First-principles data

compound; space group; theory; volume [Å³ per atom]
ScPS4; No. 2; HSE06+D3; 22.5